Task: estimate the r2SCAN result for PbCaK2Br6 (space group Fm-3m, cubic).
Answer: mean electron effective mass 0.46 electron masses

Task: estimate the PBEsol result for scheelite-type strontium tungstate (+1.5% uniaxial strain along [110]) (remark: doubtful).
Answer: mean electron effective mass 2.89 electron masses

Q: What does MS-PBEl give for chalcopyrite silver gallium telluride (+1% biaxial strain in the (001) plane)?
A: The mean electron effective mass is 0.05 electron masses.

Task: estimate the PBEsol result for NbSc2NaO6 (space group R3, rhombohedral).
Answer: mean electron effective mass 2.52 electron masses

Q: What does PBEsol give for orthorhombic tridymite (silica) (space group C222_1, orthorhombic) (+2% uniaxial strain along [100], other dimensions held)?
A: The mean electron effective mass is 0.56 electron masses.
Experiment gives SiO2 (amorphous) an electron mass of 0.5 m_e (film, tunnelling effective mass, thermally grown thin oxide, Fowler-Nordheim tunnelling).

Q: What does LDA give for Zn4MgSTe4 (space group I-4m2, tetragonal) (+1.5% uniaxial strain along [110])?
A: The mean electron effective mass is 0.10 electron masses.

Q: What does LDA+U give for CdPbF4 (space group P4/mmm, tetragonal)?
A: The mean electron effective mass is 0.46 electron masses.

Task: estimate the GLLB-SC result for beta-KrF2 (space group P42/mnm) (at 1 GPa) (remark: doubtful).
Answer: mean electron effective mass 1.78 electron masses